Computed values

## PdNiSi2 (Pmn2_1)
GGA-PBE results
enthalpy of formation: -0.46 eV/atom

## HfVO4 (P2_1)
DFT-LDA results
remark: doubtful: it includes the strain energy of another functional's geometry
enthalpy of formation: -3.27 eV/atom

## Ga8P7N (Fm-3m)
MACE-MPA-0 (machine-learned potential) results
enthalpy of formation: 0.02 eV/atom

## ordered Sn0.5Ge0.125Si0.375 (Pm)
DFT-LDA results
enthalpy of formation: 0.13 eV/atom

## Ti2NbCN2 (Imm2)
GGA-PBEsol results
enthalpy of formation: -1.46 eV/atom

## Pd3Pt5Se8 (P1)
DFT-LDA results
remark: doubtful: it includes the strain energy of another functional's geometry
enthalpy of formation: -0.29 eV/atom

## SrTeO3 (strontium tellurite) (P2_1/m)
r²SCAN results
remark: doubtful: it includes the strain energy of another functional's geometry
enthalpy of formation: -2.12 eV/atom

## MoReS2Te2 (Imm2)
MACE-MPA-0 (machine-learned potential) results
enthalpy of formation: -0.52 eV/atom

## Mg2ZnCd3SSe5 (P3m1)
GGA-PBE results
enthalpy of formation: -0.83 eV/atom

## skippenite (Bi2Se2Te) (R-3m), sheet, 1 layer
DFT-LDA results
enthalpy of formation: -0.19 eV/atom

## CdHg3I5Br3 (Pmm2)
MACE-MPA-0+D3(BJ) (machine-learned potential) results
enthalpy of formation: -0.72 eV/atom

## AlB2-type HfB2 (P6/mmm)
GGA-PBEsol results
enthalpy of formation: -1.09 eV/atom
observed: formation enthalpy = -326.4 kJ/mol

## Hf2GeSi3N8 (Pm)
GGA-PBEsol results
enthalpy of formation: -1.09 eV/atom

## Ge7C (P-43m)
r²SCAN results
enthalpy of formation: 0.30 eV/atom

## Sb6SeTe8 (Cm)
r2SCAN+D4 results
remark: doubtful: it includes the strain energy of another functional's geometry
enthalpy of formation: -0.14 eV/atom

## ordered HfSe0.25S1.75, freestanding sheet
GGA-PBEsol results
enthalpy of formation: -1.58 eV/atom